crystal, system, method, remark, result
(001)-oriented monoclinic HfO2 with an aminated surface of 3.8 NH2 bridges and 3.8 OH bridges per nm², "reaction N-H* + MoO2Cl2 → N-MoO2Cl* + HCl at a full inhibitor layer of aniline (bound by aniline + NH2* → C6H6N* + NH3; 3.8 per nm²), less one molecule per cell,, 1.06 nm² periodic slab, gas held at 10 Pa", transition-state theory on r²SCAN+rVV10, not checked against measurements; an unconfirmed saddle; the slab has a lower form; with estimated vibrations, "log10 of the net rate per site in s⁻¹, ignoring competing reactions (250 °C) 4.0; log10 of the net rate per site in s⁻¹, ignoring competing reactions (400 °C) 3.6; log10 of the net rate per site in s⁻¹, ignoring competing reactions (550 °C) 2.8"
bare W(110), "H2 adsorbed on a full inhibitor layer of methanethiol (bound by MeSH → CH3S* + ½ H2; 8.1 per nm²), 1.48 nm² cell", transition-state theory on optB88-vdW//r²SCAN+rVV10, r2SCAN+rVV10 missed its lab check on layers' densities and losses, log10 of the rate constant of molecular desorption in s⁻¹ (250 °C) 13.0; log10 of the rate constant of molecular desorption in s⁻¹ (350 °C) 13.0; log10 of the rate constant of molecular desorption in s⁻¹ (450 °C) 12.9
"methylated amorphous SiO2 as a model for SiOCH, with 2.8 Si–CH3 nm⁻² and 1.4 OH nm⁻²", "reaction O-H* + Si(nBu)(OH)3 → O-Si(nBu)(OH)2* + H2O (Si(nBu)(OH)3 = butyltrihydroxysilane), 1.45 nm² periodic slab, gas held at 10 Pa", transition-state theory on rev-vdW-DF2//r²SCAN+rVV10, this method missed its lab check on sticking probabilities; one patch of a glass that a learned potential made; the slab may have a lower form, log10 of the rate constant of the reaction from the adsorbed state in s⁻¹ (250 °C) -1.1
"TiN(111), with a full layer of O in the places of the next N, and H on one O in three", "reaction O-H* + Ru(PhEt)(Et-chd) → O-Ru(PhEt)(Et-chd·H)* (Ru(PhEt)(Et-chd) = (1-ethyl-1,4-cyclohexadiene)(ethylbenzene)ruthenium), 0.93 nm² cell", RPBE//r²SCAN+rVV10, r2SCAN+rVV10 missed its lab check on barriers; a higher saddle may lie on the way; crowded by its periodic images, activation barrier (from the adsorbed state) 1.79 eV
bare ruthenium(0001), "TiI4 adsorbed on a full inhibitor layer of butanethiol (bound by BuSH → C4H9S* + ½ H2; 5.7 per nm²), less one molecule per cell,, surface cell area 1.57 nm²", transition-state theory on r²SCAN+rVV10, "not checked against measurements; the adsorbed precursor is ionized, so this holds only at about one per cell; with estimated vibrations", Arrhenius activation energy of molecular desorption (400 °C) 1.04 eV; log10 of the prefactor of molecular desorption in s⁻¹ (400 °C) 17.4; log10 of the rate constant of molecular desorption in s⁻¹ (250 °C) 7.3; log10 of the rate constant of molecular desorption in s⁻¹ (400 °C) 9.6; log10 of the rate constant of molecular desorption in s⁻¹ (550 °C) 11.0
bare copper(111), "reaction [C3H7O]* + HfCp(NMe2)3 → NMe2* + [C3H7O]Hf(C5H5)(NMe2)2 (HfCp(NMe2)3 = (cyclopentadienyl)tris(dimethylamido)hafnium) at a full inhibitor layer of isopropanol (bound by iPrOH → C3H7O* + ½ H2; 3.4 per nm²), surface cell area 1.48 nm²", r²SCAN+rVV10, not checked against measurements; an unconfirmed saddle, transition-state energy (relative to the separated reactants) 1.18 eV; activation barrier (from the adsorbed state) 1.85 eV